First-principles data

crystal  system  theory  remark  net Bader charge on the adsorbate [e]  work function change on adsorption [eV]  highest harmonic wavenumber of the adsorbate [cm-1]
O₃ adsorbed on a (0001) ruthenium surface already carrying 1.9 ethylcyclopentadienyl ligands per square nanometer  periodic surface cell of 1.59 square nanometres  rev-vdW-DF2  includes a transfer of charge that depends on the cell, and is probably overstated; an adsorbed state may be short-lived; only a state on top of the layer, and a chemisorbed one may have been missed; it may split as it lands  -0.61  0.81  1003